Task: estimate the r²SCAN-D4/SMD//B3LYP-D4 result for the B-O bond-breaking reaction in wet etching of borosilicate glass (modeled as a B(OH)2-OSi(OH)3 cluster) by aqueous HF (no extra explicit H2O, [etchant] = 1 M, associative mechanism) (remark: this method missed its lab check).
Answer: relative Gibbs energy of the pre-reactive complex (25 °C, separated reactants as zero) 1.8 kJ/mol, G(first intermediate, adduct) − G(separated reactants) at 25 °C 66.2 kJ/mol, relative Gibbs energy of TS2 (hydrogen transfer, 25 °C, separated reactants as zero) 82.5 kJ/mol, relative Gibbs energy of the adduct INT2 (25 °C, separated reactants as zero) 0.5 kJ/mol, ΔG(isolated reactants → TS3) at 25 °C with B-O bond breaking and H transfer in TS3 91.3 kJ/mol and Gibbs free energy of the product complex relative to the separated reactants at 25 °C -11.5 kJ/mol

Q: What does HSE06 on r²SCAN geometries give for an O atom (bonded to 1 In and 2 Zn; 1.76 Å from the defect) at interstitial H (charge +1; as a hydroxyl; nearest metals Zn at 2.2 Å, Zn at 2.4 Å, Zn at 2.4 Å, Zn at 2.7 Å and In at 2.7 Å) in indium zinc oxide (amorphous, 1 In per 5 Zn) (remark: such values missed their lab check; a learned potential made the glass; includes a lasting rearrangement of the glass)?
A: The C_Q(¹⁷O) is 4.05 MHz.